With DFT (r2SCAN), we obtain for shandite-type Rh₃In₂S₂ a heat of formation of -0.63 eV per atom. Calculations on a V_Br⁰ center in NbOBrI₂ (C2) (calculated in a cell of 30 atoms) with DFT (PBEsol) (remark: doubtful: differences from other cells or methods may come from unequal k-meshes, smearings or other settings) yield a largest on-site spin moment of 0.413 μB. Calculations on a sheet of MgSb₂F₈ (C2/m) (2 monolayers) with HSE06+D3 (remark: doubtful) yield a m_e* of 2.50 m_e. With hybrid DFT (HSE06), we obtain for a V_C⁰ center (next to 4 Nb and 2 Ta) in HfTaNbC₃ (P4mm) (calculated in a cell of 48 atoms) a density of states within about 0.4 eV of the Fermi energy of 0.236 states/eV per atom. With r²SCAN+rVV10, we obtain for a sheet of MnSnS4 (P2/m) (3 layers) a magnetic moment of 0.49 μB/atom. With r²SCAN+D3(BJ), we obtain for a Ni_Ta center in 1T-TaS₂ (1 in every 9 substituted) a lattice parameter a of 3.386 Å, a length of lattice vector c of 5.890 Å, an average nearest-neighbor distance at the 6-coordinate dopant site of 2.433 Å and a ΔV/V (per-atom volumes) of 0.785 %. With DFT (PBEsol), we obtain for the (010) surface of ordered Hf₀.₅Ti₀.₅Ni (P2₁/m) (t_film = 9.9 Å) a surface formation energy of 2.29 J/m^2. With AM05, we obtain for a V_Zn⁰ center (next to 8 La, 2 Pt and 4 Zn) in La₆PtZn₅ (C2/m) (36 atoms per supercell, pure elements as reference) (remark: doubtful: it includes the strain energy of another functional's geometry) a ΔE_f of 1.14 eV. Calculations on the (101̄0) surface of Y₆PdBi₂ (P6̄2m) (t_film = 7.2 Å) with SOGGA yield a density of states within about 0.2 eV of the Fermi energy of 1.255 states/eV per atom. Calculations on the (101̄1) surface of AgAsO₃ (R3̄) (t_film = 12.4 Å) with DFT (r2SCAN) yield a calculated min. direct gap of 1.272 eV. With HSE12, we obtain for the (110) surface of ordered MgIn₀.₇₅Ga₀.₂₅ (P4/mmm) (t_film = 9.1 Å) a work function Φ of 3.97 eV. Calculations on the (110) surface of MgAu₂Bi (P4/mmm) (t_film = 4.8 Å) with r²SCAN+D4 yield a density of states within about 0.2 eV of the Fermi energy of 0.459 states/eV per atom. With r²SCAN+D3(BJ), we obtain for a Bᵢ⁰ center in VB₂F₈ (C2/m) (calculated in a cell of 33 atoms) a largest displacement magnitude among host-lattice atoms of 1.516 Å. With DFT (PBEsol), we obtain for BaSr₂Nb₂O₈ (R3m) a m_e* of 0.43 m_e. With DFT (r2SCAN), we obtain for a Zn_Al center (site 3 of 4) in GaAl₂N₂As (P3m1) (1 in every 16 substituted) (remark: doubtful) a ΔE_sub of 0.83 eV. With r²SCAN+SOC, we obtain for Cs2CaZn2Se2S2 (C2/m) (remark: doubtful) a harmonic average of the effective mass of holes over crystal directions of 0.760 m_e. With DFT (PBEsol), we obtain for the (110) surface of Pt5Cu (P4/mmm) (7.8 Å film) (remark: doubtful) a density of states within about 0.2 eV of the Fermi energy of 1.446 states/eV per atom. With DFT (PBEsol), we obtain for the (101̄0) surface of CePd₂In (P6₃/mmc) (t_film = 4.0 Å) a density of states within about 0.2 eV of the Fermi energy of 3.002 states/eV per atom, a spin polarization near E_F of 73.70 % and a largest on-site spin moment of 0.884 μB. Calculations on the (110) surface of Ti3Mo2Pt (P4/mmm) (4.4 Å film) with r²SCAN+SOC yield a work function Φ of 4.41 eV. Calculations on an Al_W center in WP₂ (Cmc2₁) (25% Al-doped) with r²SCAN+rVV10 yield a density of states within about 0.4 eV of the Fermi energy of 0.271 states/eV per atom. Calculations on Ni substituting for W in tetragonal WO3 (P4/ncc) (12.5% Ni) with PBEsol+U (remark: doubtful: the cells may differ in a second way, such as a distortion that only some of them made, so their differences needn't come from the stated change) yield a largest on-site spin moment of 0.143 μB. With hybrid DFT (HSE06), we obtain for an Y_Sc⁰ center (site 1 of 2) in Y₂Sc₄AlN₇ (R3̄m) (calculated in a cell of 42 atoms) a calculated widest gap in the density of states around E_F of 0.997 eV and a calculated occupied-unoccupied gap of 0.997 eV. Calculations on a Ca_Ho center in HoBi₂O₄Cl (P4/mmm) (1 in every 4 substituted) with hybrid DFT (HSE06) yield a calculated occupied-unoccupied gap of 0.000 eV. With hybrid DFT (HSE06), we obtain for Ba₂Ca₇Se₃Te₆ (Cm) a calculated band gap E_g of 2.32 eV. Calculations on a Ga_Ge center in Ag₂ZnGeTe₄ (I4̄) (1 in every 4 substituted) with hybrid DFT (HSE06) yield a calculated occupied-unoccupied gap of 0.000 eV. With DFT (PBEsol), we obtain for a Pt_V center in MgV₂O₄ (I4₁/amd) (1 in every 8 substituted) (remark: doubtful: the cell isn't fully relaxed) a ΔE_sub of 5.85 eV. Calculations on NiCu3Al6 (P3m1) with PET-OMat-S (machine-learned potential) yield an elastic tensor component C44 of 56.59 GPa, a ν (Hill average) of 0.268, a polycrystalline P-wave velocity of 6.430 km s⁻¹, a S-wave velocity of the polycrystalline material of 3.618 km s⁻¹ and a Θ_D (elastic) of 491.1 K. With DFT (PBEsol), we obtain for a V_Cu⁰ center in Cu₆SnO₈ (Fm3̄m) (calculated in a cell of 30 atoms) a density of states within about 0.4 eV of the Fermi energy of 0.428 states/eV per atom. Calculations on an As_Se center (site 2 of 4) in PbCd₅Se₆ (R3) (1 in every 24 substituted) with DFT (r2SCAN) yield a ΔE_sub of 1.83 eV. With MS-PBEl, we obtain for HfPt₂S₂Se₄ (C2/m) (remark: doubtful) a harmonic average of the effective mass of holes over crystal directions of 0.740 m_e. With hybrid DFT (HSE06), we obtain for ordered Ba₀.₅Sr₀.₅Te (R3̄m) a lattice parameter a of 4.857 Å, a length of lattice vector c of 23.81 Å, a theoretical density of 4.918 g/cm3, a nearest-neighbor distance averaged over all atoms of 3.407 Å and a shortest interatomic contact of 3.378 Å. With EAM (force field), we obtain for W₇Mo₅ (C2/m) a mean atomic volume of 15.9 Å³ per atom.